Simulation summary

DyMgSn (space group I4/mmm); r2SCAN meta-GGA; volume: 25.4 Å³/atom
MgCd2GeTe2Se2 (space group P3m1); r2SCAN+rVV10; volume: 27.9 Å³/atom
(OF$_{2}$)(PF$_{5}$)(F$_{2}$) (space group P1); r2SCAN+rVV10; volume: 14.2 Å³/atom
Ti$_{4}$NbO$_{5}$ (space group C2/m); r2SCAN meta-GGA; volume: 10.9 Å³/atom